DFT results

Ta4WC2N3 (space group No. 156), Nb_Ta center (site 2 of 4), 1 in 16 | r2SCAN+SOC | density of states within about 0.4 eV of the Fermi energy 0.273 states/eV per atom
IrNiCuAl3 (space group No. 99) | DFT (r2SCAN) | density of states within about 0.4 eV of the Fermi energy 0.241 states/eV per atom
La2Ir3CoSi4 (space group No. 115), Ba_La center, 1 in 6 | r2SCAN+rVV10 | density of states within about 0.4 eV of the Fermi energy 0.462 states/eV per atom
TaRuPtPd (space group No. 47), O_i⁰ center, 32-atom cell | DFT (PBEsol) | density of states within about 0.4 eV of the Fermi energy 0.593 states/eV per atom
HfNb7Al2C6 (space group No. 156), Hg_Al center (next to 6 Al and 6 Nb), 25% Hg | DFT-LDA | density of states within about 0.4 eV of the Fermi energy 0.284 states/eV per atom
Mo2Ru3Co3 (space group P-6m2) | rMS-RPBEl | density of states within about 0.4 eV of the Fermi energy 0.833 states/eV per atom
Zr2Ni2Au (space group No. 127) | r2SCAN+SOC | density of states within about 0.4 eV of the Fermi energy 0.657 states/eV per atom
Mg3Ir2RhSn3 (space group No. 189), V_Ir⁰ center, 27-atom cell | r2SCAN+SOC | density of states within about 0.4 eV of the Fermi energy 0.419 states/eV per atom